Calculated properties

1. free-standing ZrO2 slab (parent phase: monoclinic P21/c, orientation: (111), cation layers: 3), 2 F in place of one O, substitution density 4 per 49 Å² on each surface: one-shot HSE06 on r2SCAN+rVV10 orbitals and geometries (remark: not checked against measurements) surface energy σ (mean of both faces, relative to the crystal and free HF and H2O at 0 K) -0.75 J/m^2, ΔE vs. bulk m-phase (P21/c) and free HF and H2O at 0 K -387.4 meV per cation, total-energy change per oxygen atom of the bare film replaced by 2 F, with uptake of HF and release of H2O (exothermic if negative) -1.528 eV, ΔIP vs. bare film (bulk VBM reference, mean of both surfaces) 2.37 eV
2. a free-standing (001) film of 6 cation layers cut from tetragonal (P42/nmc) Hf0.5Zr0.5O2, indexed on a 3.6 × 3.6 × 5.2 Å cell, Hf and Zr in alternate planes, with 1 × (O added as a peroxide) on each face per 26 Å² cell: one-shot HSE06 on r2SCAN+rVV10 orbitals and geometries (remark: not checked against measurements) surface energy σ (mean of both faces, relative to the crystal and free O2 at 0 K) 1.45 J/m^2, energy with respect to the bulk monoclinic (P21/c) phase and isolated O2 at 0 K 512.5 meV per cation, bulk energy of the parent phase with respect to monoclinic P21/c bulk 125.5 meV per cation, peroxide formation energy per added O, referenced to the clean slab and O2 (negative = exothermic) 0.246 eV, ΔIP vs. bare film (bulk VBM reference, mean of both surfaces) -0.01 eV
3. a free-standing (-101) film of 8 cation layers cut from monoclinic (P21/c) HfO2, with 2 × (O replaced by 2 F) on each face per 35 Å² cell: r2SCAN+rVV10 (remark: not checked against measurements) surface energy σ (mean of both faces, relative to the crystal and free HF and H2O at 0 K) -0.34 J/m^2, ΔE vs. bulk m-phase (P21/c) and free HF and H2O at 0 K -90.7 meV per cation, total-energy change per oxygen atom of the bare film replaced by 2 F, with uptake of HF and release of H2O (exothermic if negative) -2.366 eV, abs. face-to-face vacuum-level offset 0.00 eV, ΔIP vs. bare film (bulk VBM reference, mean of both surfaces) 2.23 eV